Crystal	Space group	Case	Method	Remark	Result
Hf1 N4 Ta2(201)	C2/m, #12	slab: large	BEEF-vdW, on RPBE's structures	-	adsorption energy ΔE_O calculated with the BEEF-vdW functional -0.86 eV
Ag1 Sr1(101)	Pnma, #62	-	BEEF-vdW, on RPBE's structures	-	adsorption energy ΔE_O calculated with the BEEF-vdW functional -2.68 eV; OOH adsorption energy (BEEF-vdW) 1.16 eV; ΔΔE_ads(O − OOH) from DFT with BEEF-vdW -3.85 eV
Mo3Se4	R-3	(10-11) surface	BEEF-vdW, on RPBE's structures	relaxed again to a volume 10% larger than its try's	adsorption energy ΔE_O calculated with the BEEF-vdW functional 0.35 eV; OOH adsorption energy (BEEF-vdW) 3.11 eV; ΔΔE_ads(O − OOH) from DFT with BEEF-vdW -2.77 eV
D019 Fe3Sn	P63/mmc	(0001) surface	BEEF-vdW, on RPBE's structures	-	adsorption energy ΔE_O calculated with the BEEF-vdW functional -0.46 eV
B3 Co10 Ga1(111)	Fm3̄m, #225	-	BEEF-vdW, on RPBE's structures	-	adsorption energy ΔE_O calculated with the BEEF-vdW functional -0.52 eV
Cr1 W1(010)	Cmmm, #65	-	BEEF-vdW, on RPBE's structures	-	adsorption energy ΔE_O calculated with the BEEF-vdW functional -2.10 eV; adsorption energy ΔE_N calculated with the BEEF-vdW functional -2.11 eV; BEEF-vdW adsorption energy of N relative to that of O -0.01 eV
Ti8C3N2	C2/m	(221) surface	BEEF-vdW, on RPBE's structures	-	adsorption energy ΔE_O calculated with the BEEF-vdW functional -3.72 eV
Au4 Mg1 Pd4(301)	I4/mmm, #139	slab: large	BEEF-vdW, on RPBE's structures	-	adsorption energy ΔE_O calculated with the BEEF-vdW functional 1.26 eV; OOH adsorption energy (BEEF-vdW) 3.30 eV; ΔΔE_ads(O − OOH) from DFT with BEEF-vdW -2.04 eV